DFT results

Within r2SCAN+rVV10, C7H7CoNO6 (space group C2/c, monoclinic) is found to have a modulus of rigidity of 15.8 GPa, a tensile modulus of 41.4 GPa, a Poisson ratio of 0.31, a density ρ of 2.13 g/cm3, an incompressibility K of 23.9 GPa and an elastic anisotropy (universal index) of 5.0.

Within r2SCAN+rVV10, UBiTe (space group No. 129) is found to have a modulus of rigidity of 35.8 GPa, a tensile modulus of 89.9 GPa, a Poisson ratio of 0.26, a density ρ of 10.4 g/cm3, an incompressibility K of 60.7 GPa and an elastic anisotropy (universal index) of 0.86.

AuMgCa (space group No. 129) was studied in r2SCAN meta-GGA, where its modulus of rigidity equals 21.2 GPa, its tensile modulus equals 56.0 GPa, its Poisson ratio equals 0.32, its density ρ equals 6.04 g/cm3, its incompressibility K equals 51.5 GPa and its elastic anisotropy (universal index) equals 0.30.

Within r2SCAN meta-GGA, minrecordite CaZnC$_{2}$O$_{6}$ is found to have a modulus of rigidity of 41.9 GPa, a tensile modulus of 111 GPa, a Poisson ratio of 0.32, a density ρ of 3.50 g/cm3, an incompressibility K of 101 GPa and an elastic anisotropy (universal index) of 1.4. As measured, it has a density of 3.45 g/cm³ (minrecordite).

Within r2SCAN+rVV10, BaMg2Se3 (space group Immm) is found to have a modulus of rigidity of 27.9 GPa, a tensile modulus of 70.6 GPa, a Poisson ratio of 0.27, a density ρ of 4.48 g/cm3, an incompressibility K of 50.2 GPa and an elastic anisotropy (universal index) of 0.25.

Within r2SCAN meta-GGA, W$_{2}$NaK$_{3}$O$_{8}$ (space group No. 15) is found to have a modulus of rigidity of 17.1 GPa, a tensile modulus of 43.2 GPa, a Poisson ratio of 0.26, a density ρ of 4.42 g/cm3, an incompressibility K of 29.0 GPa and an elastic anisotropy (universal index) of 0.92.

Within r2SCAN meta-GGA, Zn$_{2}$PdLa (space group No. 63) is found to have a modulus of rigidity of 19.7 GPa, a tensile modulus of 54.5 GPa, a Poisson ratio of 0.38, a density ρ of 7.85 g/cm3, an incompressibility K of 72.3 GPa and an elastic anisotropy (universal index) of 5.7.

Within r2SCAN+U+rVV10, CoSeO3·H2O (space group P2_1/c, monoclinic) is found to have a modulus of rigidity of 23.8 GPa, a tensile modulus of 58.3 GPa, a Poisson ratio of 0.23, a density ρ of 3.93 g/cm3, an incompressibility K of 28.2 GPa and an elastic anisotropy (universal index) of 1.8.

InAu$_{4}$Ag (space group No. 12) was studied in r2SCAN meta-GGA, where its modulus of rigidity equals 17.8 GPa, its tensile modulus equals 50.9 GPa, its Poisson ratio equals 0.43, its density ρ equals 15.5 g/cm3, its incompressibility K equals 128 GPa and its elastic anisotropy (universal index) equals 1.4.

Within r2SCAN+rVV10, C19H12CoN4O4 (space group Cc) is found to have a modulus of rigidity of 8.2 GPa, a tensile modulus of 21.6 GPa, a Poisson ratio of 0.32, a density ρ of 1.75 g/cm3, an incompressibility K of 15.2 GPa and an elastic anisotropy (universal index) of 13.

Cu3Au-type AuAg$_{3}$ was studied in r2SCAN meta-GGA, where its modulus of rigidity equals 29.6 GPa, its tensile modulus equals 81.8 GPa, its Poisson ratio equals 0.38, its density ρ equals 12.5 g/cm3, its incompressibility K equals 115 GPa and its elastic anisotropy (universal index) equals 1.1.

Within r2SCAN meta-GGA, Al$_{2}$Pt$_{2}$MgCa (space group No. 164) is found to have a modulus of rigidity of 38.4 GPa, a tensile modulus of 99.2 GPa, a Poisson ratio of 0.29, a density ρ of 7.43 g/cm3, an incompressibility K of 69.3 GPa and an elastic anisotropy (universal index) of 1.0.